Simulation summary

With r2SCAN, we obtain for an O atom (bonded to 2 In, 1 Ga and 1 Zn; 2.72 Å from the defect) at two interstitial H from a split H2 (charge 0; as one H on metal and a hydroxyl; the metals nearest to either H are Zn at 1.7 Å, In at 2.1 Å, Zn at 2.5 Å, Zn at 2.5 Å and In at 2.7 Å) in amorphous InGaZnO₄ quenched at 270 K/ps (remark: such values missed their lab check; a learned potential made the glass) a quadrupole coupling C_Q of ¹⁷O of -1.50 MHz and a field-gradient asymmetry η of 0.09.
With HSE06, we obtain for N substituting for O near the a-Al₂O₃/a-InGa₃Zn₂O₈ interface (distance to interface 1 = 6.3 Å, in a-InGa₃Zn₂O₈, nearest neighbors 1 × Ga, 2 × In, 1 × Zn) (remark: one site in one model; this method missed its lab check) an isotropic N-14 hyperfine coupling of the atom with the most spin (charge state 0) of 26.4 MHz.
Calculations on an Ta atom dissolved interstitially in amorphous Si₃N₄ (charge state +3, E_F at midgap, averaged over the lowest-energy site of each cell) with r2SCAN (remark: not checked against measurements; a learned potential made the glass; the guest binds to a flaw of the glass in some cells) yield a solution energy (against bulk Ta) of 3.23 eV and a solution energy (against a free Ta atom) of -4.68 eV.
Calculations on an O atom (bonded to 3 Al at 1.70 to 1.93 Å; 5.0 Å from the defect's centre; 5.2 Å into the amorphous Al2O3 from the interface) at an O vacancy (charge 0; 0.8 Å into the amorphous Al2O3 from the interface) in a stack of Al₂O₃-covered, cation-terminated In₀.₅Ga₀.₅As(001) with HSE06 (remark: one small model of the interface; the alloy is an ordered stand-in; atoms move off their sites) yield an intrinsic-atomic-orbital (IAO) charge of O (ground state) of -0.89 e.
Calculations on an O atom (bonded to 2 In and 2 Ga; 2.29 Å from the defect) at an O vacancy (charge +2; the missing O was bonded to 1 In and 2 Ga; nearest metals Ga at 2.1 Å, In at 2.2 Å, Ga at 2.6 Å, Ga at 2.8 Å and In at 3.6 Å) in amorphous In-Ga-O with In:Ga = 2:1 with HSE06 on r²SCAN geometries (remark: such values missed their lab check; a learned potential made the glass; includes a lasting rearrangement of the glass) yield a quadrupole coupling C_Q of ¹⁷O of -3.01 MHz.
With LAK on r²SCAN geometries, we obtain for an O atom (bonded to 3 In and 1 Zn; 3.87 Å from the defect) at two interstitial H from a split H2 (charge 0; as one H on metal and a hydroxyl; the metals nearest to either H are Zn at 1.6 Å, In at 2.7 Å, In at 2.8 Å, Zn at 2.8 Å and In at 3.1 Å) in amorphous 2:1:2 indium-gallium-zinc oxide (remark: such values missed their lab check; a learned potential made the glass) a quadrupole coupling C_Q of ¹⁷O of 2.11 MHz.
With harmonic transition-state theory on optB88-vdW//rev-vdW-DF2, we obtain for the reaction HCOOH* → CHOH* + O* on Mo(321) precovered with 5.4 I per nm² (1.11 nm² cell) (remark: the same calculation in rev-vdW-DF2 missed its lab check on clean surfaces' barriers; the layer rearranges into a higher form than its reference, and a lower one may exist) a log10 of the forward rate constant in s⁻¹ (200 °C) of 11.3, a log10 of the forward rate constant in s⁻¹ (300 °C) of 11.6, a log10 of the forward rate constant in s⁻¹ (400 °C) of 11.8 and a log10 of the backward rate constant in s⁻¹ (300 °C, per site at unit coverages) of 2.6.
Calculations on the reaction P2(g) → P2* (adsorption of a growth species) on clean InAs(001)(2×4)-β2 (in-plane supercell area 2.96 nm²) with rev-vdW-DF2//r²SCAN+rVV10 (remark: not checked against measurements) yield an adsorption energy (negative if bound) of -0.92 eV.
Calculations on Rh(100): cyclo[CH₂CH₂CH₂CH₂CH₂CH₂CH₂CH]* → cyclo[CH₂CH₂CH₂CH₂CH₂CH₂CHCH]* + H* with rev-vdW-DF2 (remark: not checked against measurements) yield a reaction energy (each species adsorbed separately) of -0.61 eV.
Calculations on the aqueous cleavage of the Si-O bond of Si(OH)3-OSi(OH)3 (a cluster model of SiO2) by H3PO4 (1 further explicit water, etchant at 1 mol/L, a second alternative to the lowest path found, associative path) with r²SCAN-D4/SMD//B3LYP-D4 (remark: this method missed its lab check) yield a Gibbs energy barrier at 25 °C (largest rise from the reactants or any minimum reached first) of 78.5 kJ/mol.
With r2SCAN, we obtain for a Zn atom (bonded to 4 O; 2.24 Å from the defect) at interstitial H (charge -1; as a hydroxyl; nearest metals Zn at 2.2 Å, In at 2.3 Å, In at 2.6 Å, In at 2.8 Å and In at 3.4 Å) in amorphous In-Zn-O with In:Zn = 5:1 (remark: not checked against measurements; a learned potential made the glass; it may ionize in a larger cell; metals trap two of the electrons, and in HSE06 such forms are almost never as stable as charge +1; without the cell's charged background, about 0.2 eV higher per unit of positive charge; with the core hole its sign may differ) an initial-state Zn 1s binding-energy shift (relative to its element's mean in the defect-free film) of -0.08 eV and an initial-state Zn 1s binding-energy shift (relative to the same atom without the defect) of -0.11 eV.
With r²SCAN molecular dynamics, we obtain for one impact of a neutral 50 eV Ar atom on α-quartz SiO₂(0001) with 9.7 geminal silanols/nm² and 2.8 added HF/nm² (incident along the normal, on a line that passes 1.49 Å from H 2.4 Å above the top and 1.65 Å from O 1.6 Å above the top, slab at 0 K, depths below the host's highest atom, negative above it) (remark: one trajectory, not a mean) a depth of the projectile (at 27.6 fs) of -1.06 Å, a depth of the projectile (at 29.6 fs) of -0.86 Å, a depth of the projectile (at 47.8 fs) of 0.00 Å, a depth of the projectile (at 94.3 fs) of 1.17 Å, a depth of the projectile (at 175 fs) of 1.33 Å and a depth of the projectile (at 252.1 fs) of 0.28 Å.
With r2SCAN, we obtain for an O atom (neighbours Ga at 2.01 Å (which has 4 O), In at 2.17 Å (5 O), In at 2.19 Å (6 O), In at 2.22 Å (5 O); 1.63 Å from the defect) at an O vacancy (charge +2; the missing O was bonded to 4 In; nearest metals In at 2.1 Å, In at 2.2 Å, In at 2.2 Å, In at 2.2 Å and Ga at 3.4 Å) in amorphous In-Ga-O with In:Ga = 1:1 (remark: not checked against measurements; a learned potential made the glass; without the cell's charged background, about 0.2 eV higher per unit of positive charge; with the core hole its sign may differ) an initial-state O 1s binding-energy shift (relative to its element's mean in the defect-free film) of 0.80 eV and an initial-state O 1s binding-energy shift (relative to the same atom without the defect) of 0.97 eV.
With CCSD(T)//ωB97X-D3(BJ), we obtain for the gas-phase dissociative electron attachment e⁻ + PMe2Ph → PMePh⁻ + CH3 (remark: not checked against measurements) a thermochemical threshold energy at 0 K of 1.66 eV.
With r²SCAN on r²SCAN+rVV10 geometries, we obtain for a surface N atom (bonded to 2 H and 2 Si; donating 2 H bonds to O; 1.3 Å below the adsorbate-free surface's top heavy atom) beside intact adsorbed AlMe2Cl on β-Si₃N₄(0001) surface with 6.0 OH and 6.0 NH groups per nm² (0.67 nm⁻² coverage) (remark: the surface is metastable, as it has a lower form; a bond of the surface opens) a Bader charge of N (ground state) of -1.84 e and a Bader charge of N (with the core hole, counting its charge) of -1.54 e.
Calculations on a lanthanum-for-aluminum substitution adjacent to a lanthanum-for-aluminum substitution in sapphire (Al₂O₃) (charge -1, spin 1/2, about C1 symmetry, nucleus: La with 10 O at 2.18 to 3.04 Å, part of the defect and with the most spin) with PBEsol on HSE06 geometries (remark: hardly checked against measurements for such a metal; the orbital term is left out, and may be large; the isotropic part lacks core polarization) yield an isotropic ¹³⁹La hyperfine coupling a of 292 MHz and an axial ¹³⁹La hyperfine coupling b (A∥ = a + 2b) of 8.02 MHz.
With PBE0-D3(BJ)/SMD//B3LYP-D4 with no outer waters, we obtain for the aqueous conversion of [Sn(NO3)(OH)(H2O)] (roughly pyramidal, with the ion at the apex, singlet, ligand bound by 2 O) to [Sn(NO3)(OH)(H2O)2] (seesaw, singlet, ligand bound by 1 O) (balanced by liquid water; ligand, in any protonation state: nitrate) (remark: not checked against measurements) a standard Gibbs energy change at 25 °C of 5.0 kJ/mol.
Calculations on thermal ALD of MoSi₂ by sequential MoCl₄ and then SiH₂I₂ exposures on Mo/Si-terminated tetragonal-phase MoSi₂(110) (doses: 10 Pa for 2 s then 100 Pa for 10 s, with 5 s purges) with a mean-field microkinetic model on optB88-vdW//rev-vdW-DF2 (worse than guessing on published processes) (remark: this model missed its lab check; some by-products' volatility is assumed; self-limited growth) yield a net Mo growth per cycle (200 °C) of 1.4 atoms/nm² and a net Si growth per cycle (200 °C) of 2.9 atoms/nm².
Calculations on an N atom (bonded to 3 Si at 1.76 to 1.77 Å; 3.4 Å from the defect's centre; 0.7 Å into the amorphous Si3N4 from the interface) at an N vacancy (charge 0; spin moment 1 μB; 1.2 Å into the amorphous Si3N4 from the interface) in a stack of Si₃N₄ film on the Si(111) substrate with PBEsol ΔSCF on HSE06 geometries (remark: atoms' shifts narrowly missed their lab check; one small model of the interface) yield an initial-state part of the N 1s shift (relative to the mean line inside the amorphous Si3N4 without the defect) of 0.36 eV and a final-state (screening) part of the N 1s shift (relative to the mean line inside the amorphous Si3N4 without the defect) of -0.78 eV.
With r2SCAN, we obtain for a rhodium-for-zinc substitution in wurtzite ZnO (charge-neutral, N↑ − N↓ = 3) an on-site force constant of Rh (softest direction) of 8.0 eV/Å², an on-site force constant of Rh (intermediate direction) of 8.6 eV/Å² and an on-site force constant of Rh (stiffest direction) of 8.6 eV/Å².
Calculations on atomic Al adsorbed on Al-terminated Al3Ti(110) precovered with 5.7 Al(CH3) per nm² (slab cell with a surface area of 1.4 nm²) with r²SCAN+rVV10//rev-vdW-DF2 (remark: the same calculation in rev-vdW-DF2 missed its lab check on clean surfaces; the layer rearranges into a lower form than its reference; the search may have missed a lower arrangement of the layer) yield a formation energy (against Al(s)) of -0.16 eV and a change in adsorption energy from the clean surface (positive if weaker) of -0.23 eV.
With r2SCAN, we obtain for intermetallic CuPd (Pm-3m) (pure shear stress on the (110) plane in the [1-11] direction) (remark: past the first instability in r2SCAN) a distance between the Cu-Cu neighbours that the load stretches most (at 7% shear strain) of 3.120 Å, a distance between the Cu-Cu neighbours that the load stretches most (at 7.9% shear strain) of 3.141 Å, a distance between the Cu-Cu neighbours that the load stretches most (at 8.8% shear strain) of 3.162 Å, a distance between the Cu-Cu neighbours that the load stretches most (at 10.5% shear strain) of 3.205 Å, a distance between the Cu-Cu neighbours that the load stretches most (at 11.4% shear strain) of 3.227 Å and a distance between the Cu-Cu neighbours that the load stretches most (at 11.8% shear strain) of 3.238 Å.
Calculations on Si₂N₂O (Cmc2₁) (sinoite structure (c < b < a), shear system (001)[010], all other stresses zero) with PBEsol yield a true shear stress (at 21% shear strain) of 21.0 GPa, a true shear stress (at 21.9% shear strain) of 20.9 GPa, a true shear stress (at 22.3% shear strain) of 20.9 GPa, a true shear stress (at 22.8% shear strain) of 20.2 GPa and a true shear stress (at 24.5% shear strain) of 6.41 GPa.
With RPBE//rev-vdW-DF2, we obtain for IrH(PF₃)₄(a) → Ir(PF₃)₄(a) + H(a) on the Ir(111) surface with a preadsorbed oxygen density of 5.0 atoms/nm² (slab cell with a surface area of 1.61 nm²) (remark: the saddle is mainly another motion than the bond's breaking; the reactant is unbound in this method, so this means little; the top lies below the separated reactants or products) an activation barrier from the adsorbed reactant of 1.61 eV.